Simulation summary

When a nanosheet of CrNbS4 (lattice parameters set to CrNbSe4 values) is calculated with HSE03, the theoretical bandgap energy is 0.00 eV. We ran r2SCAN on trigonal Cu2CdSnO4 in P-3m1 (+1.6% equibiaxial strain in (11-20), other strain components zero) and found that its theoretical bandgap energy is 0.00 eV. We ran GW (G₀W₀@LDA) on tetragonal ordered In0.5Al0.5Sb in P-4m2 (under an applied pressure of 4 GPa) and found that its theoretical bandgap energy is 1.20 eV. We ran HSE06 on HgZnSeTe in R3m (-1% biaxial strain in the (10-10) plane) and found that its theoretical bandgap energy is 0.58 eV.